{"compound": "alpha-ZrNCl", "method": "PBE+D3(BJ)", "volumetric mass density [g/cm3]": 3.984, "avg. NN distance r_NN [Å]": 2.296, "lattice parameter a [Å]": 3.529, "unit cell dimension b [Å]": 4.124, "lattice parameter c [Å]": 8.058, "average nearest-neighbor distance at the 2-coordinate Cl site [Å]": 2.608}
{"compound": "Mg2NbGeO6", "space_group": "R3, #146", "method": "GGA-PBE", "volumetric mass density [g/cm3]": 4.623, "avg. NN distance r_NN [Å]": 1.955, "lattice parameter a [Å]": 5.232, "lattice parameter c [Å]": 14.10, "average nearest-neighbor distance at the 6-coordinate Nb site [Å]": 2.040}
{"compound": "Y2AlN3", "space_group": "Immm, #71", "method": "GGA-PBEsol", "volumetric mass density [g/cm3]": 5.452, "avg. NN distance r_NN [Å]": 2.226, "lattice parameter a [Å]": 3.240, "unit cell dimension b [Å]": 4.780, "lattice parameter c [Å]": 9.708, "average nearest-neighbor distance at the 6-coordinate Y site [Å]": 2.369}
{"compound": "RuPt3GeSi3", "space_group": "Pm, #6", "method": "GGA-PBE", "volumetric mass density [g/cm3]": 11.44, "avg. NN distance r_NN [Å]": 2.439, "lattice parameter a [Å]": 5.538, "unit cell dimension b [Å]": 3.591, "lattice parameter c [Å]": 6.155, "∠(a, c) of the conventional cell [°]": 90.43}
{"compound": "ordered MgS0.5Se0.5", "space_group": "P3m1, #156", "method": "GGA-PBEsol", "volumetric mass density [g/cm3]": 2.730, "avg. NN distance r_NN [Å]": 2.487, "lattice parameter a [Å]": 4.099, "lattice parameter c [Å]": 20.02, "average nearest-neighbor distance at the 4-coordinate Mg site [Å]": 2.509}
{"compound": "Hf3Si3N8", "space_group": "R-3m", "method": "GGA-PBE", "volumetric mass density [g/cm3]": 7.907, "avg. NN distance r_NN [Å]": 1.983, "lattice parameter a [Å]": 5.920, "lattice parameter c [Å]": 15.19, "average Hf-site bond length (first coordination sphere) [Å]": 2.101}
{"compound": "Gd2Au2GaP", "space_group": "P-6m2, #187", "method": "GGA-PBEsol", "volumetric mass density [g/cm3]": 10.92, "avg. NN distance r_NN [Å]": 2.702, "lattice parameter a [Å]": 4.318, "lattice parameter c [Å]": 7.618, "average nearest-neighbor distance at the 3-coordinate P site [Å]": 2.493}
{"compound": "AlNi", "space_group": "R-3m, #166", "experimental value": "AlNi (Pm-3m): density = 5.86 g/cm³", "method": "GGA-PBEsol", "volumetric mass density [g/cm3]": 5.829, "avg. NN distance r_NN [Å]": 2.482, "lattice parameter a [Å]": 2.702, "lattice parameter c [Å]": 11.59, "average nearest-neighbor distance at the 12-coordinate Ni site [Å]": 2.592}
{"compound": "BaTaO3", "space_group": "Pm-3m, #221", "method": "GGA-PBEsol", "volumetric mass density [g/cm3]": 8.934, "avg. NN distance r_NN [Å]": 2.211, "lattice parameter a [Å]": 4.083, "average nearest-neighbor distance at the 6-coordinate Ta site [Å]": 2.042}
{"compound": "BeY2As2Te", "space_group": "P-6m2, #187", "method": "GGA-PBEsol", "volumetric mass density [g/cm3]": 4.484, "avg. NN distance r_NN [Å]": 2.492, "lattice parameter a [Å]": 4.328, "lattice parameter c [Å]": 10.60, "average nearest-neighbor distance at the 3-coordinate Y site [Å]": 2.778}
{"compound": "LaCu2Ge2", "space_group": "I4/mmm, #139", "experimental value": "a = 4.265, c = 10.17 Å (CeAl2Ga2 type)", "method": "r²SCAN", "volumetric mass density [g/cm3]": 7.559, "avg. NN distance r_NN [Å]": 2.617, "lattice parameter a [Å]": 4.216, "lattice parameter c [Å]": 10.17, "average nearest-neighbor distance at the 4-coordinate Cu site [Å]": 2.461}
{"compound": "AgBr", "space_group": "F-43m", "experimental value": "AgBr (bromyrite, Fm-3m): density = 6.473 g/cm³ (298 K)", "method": "r²SCAN", "volumetric mass density [g/cm3]": 5.119, "avg. NN distance r_NN [Å]": 2.704, "lattice parameter a [Å]": 6.246, "shortest Ag nearest-neighbor distance [Å]": 2.704}